Simulation summary

- Ca2MnPd9 (space group P4/mmm), neutral Ca-on-Pd antisite (site 2 of 4), 24-atom cell, from the pure elements: r2SCAN E_form -0.27 eV
- Pd6CuAs (space group I4/mmm): r2SCAN+rVV10 ΔHf -0.19 eV atom⁻¹
- orthorhombic Y₂NiP (space group Amm2, orthorhombic): SevenNet-0 (machine-learned potential) (remark: without LO-TO splitting) maximum zone-center phonon frequency (no LO-TO splitting) 256 cm^-1
- (110) orthorhombic CaPtAl₄ surface (space group Cmcm, orthorhombic), 8.1 Å film: r2SCAN average nearest-neighbor distance 2.610 Å, z_max − z_min of the slab's atomic positions 7.076 Å, separation of the closest pair of atoms 2.431 Å
- hexagonal barium nickelate (BaNiO₃) (space group P6₃mc, hexagonal), point defect Ag_Ni, 1 in 6: HSE06 (remark: doubtful) computed largest energy gap near the Fermi level 0.938 eV
- orthorhombic Cr₂Pd₂AgAu₃ (space group Fmmm, orthorhombic): PBEsol compression modulus 164 GPa
- trigonal Sn₂AsTe (space group P3̄m1, trigonal), point defect P_Te (site 2 of 2), 1 in 9: LDA (remark: doubtful: it includes the strain energy of another functional's geometry) ΔE_sub 0.63 eV
- (112̄0) trigonal SrVZnF₆ surface (space group P312, trigonal), 5.4 Å film: vdW-DF-cx (remark: doubtful: it includes the strain energy of another functional's geometry) surface energy γ 0.76 J/m^2
- PbMn2Cl6 (space group P-31m): r2SCAN+rVV10 total magnetic moment per atom 1.11 μB/atom
- rhombohedral InAl₃P₃As (space group R3m, rhombohedral), point defect Vac_In⁰, 32-atom cell, from the pure elements: r2SCAN (remark: doubtful) E_form 4.21 eV
- orthorhombic Ta₃W₁₃ (space group Amm2, orthorhombic): r2SCAN a 6.375 Å, length of lattice vector b 9.021 Å, c-axis length 9.029 Å
- cubic PtPdNi₄ (space group F4̄3m, cubic), point defect Vac_Ni⁰, 24-atom cell, from the pure elements: r2SCAN E_form 0.44 eV
- tetragonal zinc silicate (Zn₂SiO₄) (space group I4̄2m, tetragonal), (101) slab, 12.1 Å film: HSE12 computed bandgap 5.14 eV [experiment: bulk Zn2SiO4 (willemite, R-3): band gap = 5.4 eV]
- V2AgO6 (space group P-1): PBEsol compression modulus 37 GPa
- trigonal Sc₂In₃Ga₃N₈ (space group P3m1, trigonal), point defect Si_Ga (site 1 of 3), 1 in 12: r2SCAN (remark: doubtful) ΔE_sub -0.34 eV
- (101̄0) trigonal CoAuCuSn₃ surface (space group P3̄m1, trigonal), 7.0 Å film: HSE06 DOS within ~0.2 eV of EF 0.420 states/eV per atom
- orthorhombic Mn₂PtNi₉ (space group Cmmm, orthorhombic), point defect Pt_Ni⁰ (site 4 of 4), 24-atom cell: HSE03 DOS within ~0.4 eV of EF 0.351 states/eV per atom, degree of spin polarisation around EF -35.51 %, total magnetic moment per cell 31.24 μ_B, largest atomic spin magnetic moment 3.941 μ_B
- orthorhombic NbSiC₂ (space group Pmn2₁, orthorhombic), point defect Vac_C⁰ (next to 3 Nb and 1 Si), 32-atom cell, from the pure elements: r2SCAN E_form 1.13 eV
- wurtzite MgTe (space group P63mc), Y substituting for Mg, 1 in 24: PBEsol+SOC (remark: doubtful: the moment doesn't fit the electron count, so bands are partly filled on this k-mesh) total magnetic moment per cell 0.751 μ_B, largest atomic spin magnetic moment 0.338 μ_B, maximum absolute local orbital moment 0.050 μ_B
- Ta3WMo (space group C2/m): PBEsol ΔHf -0.13 eV atom⁻¹
- monoclinic Ta₂Nb₄As₃P₃ (space group C2, monoclinic), point defect Ge_P (next to 3 Nb and 3 Ta), 1 in 9: PET-OMAD-S+D3(BJ) (machine-learned potential) ΔE_sub 1.58 eV
- trigonal Zr₂PdNi₃Al₂ (space group P3m1, trigonal), point defect Ni_Al⁰ (next to 6 Ni), 32-atom cell, from the pure elements: LDA (remark: doubtful: it includes the strain energy of another functional's geometry) E_form 1.61 eV
- ilmenite-type ZnSnO3 (space group R-3), (11-20) surface, 8.0 Å film: PBEsol surface energy γ 1.19 J/m^2
- tetragonal CdZnSiGeAs₄ (space group I4̄, tetragonal): r2SCAN ΔHf -0.21 eV atom⁻¹
- (110) tetragonal Ti₂NiAu surface (space group P4mm, tetragonal), 11.1 Å film: HSE06 computed bandgap 0.00 eV
- HfPdAgIn (space group F-43m), (110) surface, 9.3 Å film: r2SCAN DOS within ~0.2 eV of EF 0.640 states/eV per atom
- tetragonal Ta₂Co (space group I4/mcm, tetragonal), point defect Ge_Co, 1 in 8: PET-OMat-S (machine-learned potential) ΔE_sub -0.09 eV
- orthorhombic MgZn₂S₃ (space group Cmc2₁, orthorhombic): PBEsol a 11.59 Å, length of lattice vector b 6.693 Å, c-axis length 6.284 Å, volumetric mass density 3.424 g/cc, average nearest-neighbor distance 2.343 Å, avg. distance from Mg to its 4 NNs 2.443 Å
- (110) orthorhombic ScCuSnS₃ surface (space group Cmc2₁, orthorhombic), 10.8 Å film: HSE12 computed lowest direct bandgap 2.680 eV
- (110) tetragonal Ni₂CuAl₃ surface (space group P4/mmm, tetragonal), 6.1 Å film: HSE06 (remark: doubtful: it includes the strain energy of another functional's geometry) surface energy γ 1.54 J/m^2
- Hf7TiC6N2 (space group Cm): HSE12s DOS within ~0.4 eV of EF 0.120 states/eV per atom
- tetragonal La₉AlSn₂ (space group P4/mmm, tetragonal), point defect Al_La⁰ (site 1 of 4), 24-atom cell: BLYP DOS within ~0.4 eV of EF 1.169 states/eV per atom